Calculated properties

Q: What does optB88-vdW give for a (1 0 0)-oriented surface of tetragonal intermetallic Pt<sub>8</sub>Sn in I4/mmm (8.4-Å-thick slab) (remark: doubtful)?
A: The electronic DOS in a window of about ±0.2 eV centered on the Fermi energy is 1.208 states/eV per atom.